monoclinic (P21/c) HfO2 with Al on 12.5% of the cation sites and compensating vacancies on 3.12% of the O sites, with the dopants filling adjacent cation planes in turn, normal to the polar phase's a axis, stress-free, Hf28Al4O62 cell / LDA (remark: not checked against measurements) / relative energy with respect to the ferroelectric Pca2_1 phase: -68.8 meV per formula unit
antipolar orthorhombic Pbca ZrO2 with cation fractions of 6.25% indium and 6.25% tantalum, stress-free, one quasi-random Zr28In2Ta2O64 cell / HSE06 on r²SCAN+rVV10 geometries (remark: not checked against measurements) / relative energy with respect to the ferroelectric Pca2_1 phase: -5.2 meV per formula unit
non-polar orthorhombic HfO2 (space group Pbcn) co-doped with 3.12 cat.% Gd and 3.12 cat.% Nb, stress-free, one quasi-random Hf30GdNbO64 cell / PBEsol (remark: not checked against measurements) / relative energy with respect to the ferroelectric Pca2_1 phase: 60.3 meV per formula unit
In/Ta co-doped tetragonal HfO2 (P42/nmc) with 3.12% In and 3.12% Ta on the cation sites, stress-free, one quasi-random Hf30InTaO64 cell / HSE06 on r²SCAN+rVV10 geometries (remark: the same calculation in r2SCAN+rVV10 missed its lab check) / relative energy with respect to the ferroelectric Pca2_1 phase: 72.4 meV per formula unit
non-polar orthorhombic HfO2 (space group Pbcn) doped with 3.12 cat.% Mg and charge-balanced by oxygen vacancies on 1.56% of oxygen sites, stress-free, one quasi-random Hf31MgO63 cell / PBEsol (remark: not checked against measurements) / relative energy with respect to the ferroelectric Pca2_1 phase: 74.6 meV per formula unit
antipolar orthorhombic Pbca ZrO2 with cation fractions of 12.5% aluminum and 12.5% tantalum, stress-free, one quasi-random Zr24Al4Ta4O64 cell / r2SCAN (remark: not checked against measurements) / relative energy with respect to the ferroelectric Pca2_1 phase: 37.9 meV per formula unit
tetragonal HfO2 (P42/nmc) whose cation sites are 3.12% La and 3.12% Sc and whose O sites are 1.56% vacant for charge compensation, stress-free, one quasi-random Hf30LaScO63 cell / HSE06 on r²SCAN+rVV10 geometries (remark: the same calculation in r2SCAN+rVV10 missed its lab check; the tetragonal cell is distorted, and is tetragonal only on average) / relative energy with respect to the ferroelectric Pca2_1 phase: 28.1 meV per formula unit
monoclinic (P21/c) HfO2 with Al on 6.25% of the cation sites and compensating vacancies on 1.56% of the O sites, stress-free, one quasi-random Hf30Al2O63 cell / PBEsol (remark: not checked against measurements) / relative energy with respect to the ferroelectric Pca2_1 phase: -57.5 meV per formula unit
monoclinic (P21/c) HfO2 with Yb on 6.25% of the cation sites and compensating vacancies on 1.56% of the O sites, stress-free, one quasi-random Hf30Yb2O63 cell / r2SCAN (remark: not checked against measurements) / relative energy with respect to the ferroelectric Pca2_1 phase: -54.0 meV per formula unit
Lu/Nb co-doped tetragonal ZrO2 (P42/nmc) with 12.5% Lu and 12.5% Nb on the cation sites, stress-free, one quasi-random Zr24Lu4Nb4O64 cell / HSE06 on r²SCAN+rVV10 geometries (remark: the same calculation in r2SCAN+rVV10 missed its lab check) / relative energy with respect to the ferroelectric Pca2_1 phase: -8.8 meV per formula unit
Lu/Nb co-substituted Hf0.5Zr0.5O2 (monoclinic, P21/c) with cation fractions of 12.5% and 12.5%, respectively, stress-free, one quasi-random Hf12Zr12Lu4Nb4O64 cell / LDA (remark: not checked against measurements) / relative energy with respect to the ferroelectric Pca2_1 phase: -34.1 meV per formula unit
tetragonal HfO2:Si (P42/nmc, Si at 3.12% of cations), stress-free, one quasi-random Hf31SiO64 cell / PBEsol (remark: the same calculation in r2SCAN+rVV10 missed its lab check) / relative energy with respect to the ferroelectric Pca2_1 phase: 30.4 meV per formula unit
tetragonal (P42/nmc) ZrO2 with Y on 12.5% of the cation sites, Ti on 6.25% of the cation sites and compensating vacancies on 3.12% of the O sites, stress-free, one quasi-random Zr26Y4Ti2O62 cell / r²SCAN+rVV10 (remark: this method missed its lab check; the polar phase is strongly distorted) / relative energy with respect to the ferroelectric Pca2_1 phase: -29.9 meV per formula unit
3.12 cat.% Si-doped tetragonal Hf0.5Zr0.5O2 (P42/nmc) with 1.56% uncompensated O vacancies per O site, stress-free, one quasi-random Zr16Hf15SiO63 cell / LDA (remark: the same calculation in r2SCAN+rVV10 missed its lab check) / relative energy with respect to the ferroelectric Pca2_1 phase: 0.7 meV per formula unit
non-polar orthorhombic (Pbcn) HfO2 with La on 6.25% of the cation sites and Mo on 3.12% of the cation sites, stress-free, one quasi-random Hf29La2MoO64 cell / PBEsol (remark: not checked against measurements) / relative energy with respect to the ferroelectric Pca2_1 phase: 51.6 meV per formula unit
(La, Ti)-codoped Hf0.5Zr0.5O2 in the antipolar Pbca structure (6.25% and 3.12% cation substitution, respectively, with compensating vacancies at 1.56% of O sites), stress-free, one quasi-random Zr15Hf14La2TiO63 cell / r2SCAN (remark: not checked against measurements) / relative energy with respect to the ferroelectric Pca2_1 phase: -7.8 meV per formula unit
tetragonal HfO2 (P42/nmc) whose cation sites are 6.25% La and 3.12% Ce and whose O sites are 1.56% vacant for charge compensation, stress-free, one quasi-random Hf29La2CeO63 cell / PBEsol (remark: the same calculation in r2SCAN+rVV10 missed its lab check; the tetragonal cell is distorted, and is tetragonal only on average) / relative energy with respect to the ferroelectric Pca2_1 phase: 4.8 meV per formula unit
Sn:HfO2 in the non-polar Pbcn phase, 25% Sn on cation sites, stress-free, one quasi-random Hf24Sn8O64 cell / r²SCAN+rVV10 (remark: not checked against measurements) / relative energy with respect to the ferroelectric Pca2_1 phase: -27.6 meV per formula unit
antipolar Pbca phase of HfO2 with 12.5% of the cations replaced by Ce, layer by layer, in adjacent cation planes normal to the b axis of the ferroelectric phase, stress-free, Hf28Ce4O64 cell / r2SCAN (remark: not checked against measurements) / relative energy with respect to the ferroelectric Pca2_1 phase: -8.1 meV per formula unit
antipolar Pbca-ZrO2 with 3.12% of the host cations replaced by manganese and 1.56% of the oxygen sites left vacant to compensate, stress-free, one quasi-random Zr31MnO63 cell / r2SCAN (remark: not checked against measurements) / relative energy with respect to the ferroelectric Pca2_1 phase: -7.3 meV per formula unit
La/Ta co-doped tetragonal ZrO2 (P42/nmc) with 12.5% La and 12.5% Ta on the cation sites, stress-free, one quasi-random Zr24La4Ta4O64 cell / PBEsol (remark: the same calculation in r2SCAN+rVV10 missed its lab check; the polar phase is strongly distorted) / relative energy with respect to the ferroelectric Pca2_1 phase: -34.8 meV per formula unit
P42/nmc tetragonal ZrO2:(Ta,N), Ta on 3.12% of cation sites, N on 1.56% of anion sites, stress-free, one quasi-random Zr31TaO63N cell / PBEsol (remark: the same calculation in r2SCAN+rVV10 missed its lab check) / relative energy with respect to the ferroelectric Pca2_1 phase: 28.7 meV per formula unit
tetragonal (P42/nmc) Hf0.75Zr0.25O2 with uncompensated vacancies on 4.69% of the O sites, stress-free, one quasi-random Hf24Zr8O61 cell / PBEsol (remark: the same calculation in r2SCAN+rVV10 missed its lab check) / relative energy with respect to the ferroelectric Pca2_1 phase: 53.1 meV per formula unit
tetragonal ZrO2 in P42/nmc with Ce on 12.5% of cation sites, dopants filling adjacent cation planes in sequence, normal to c of the polar phase, stress-free, Zr28Ce4O64 cell / r²SCAN+rVV10 (remark: this method missed its lab check) / relative energy with respect to the ferroelectric Pca2_1 phase: 1.1 meV per formula unit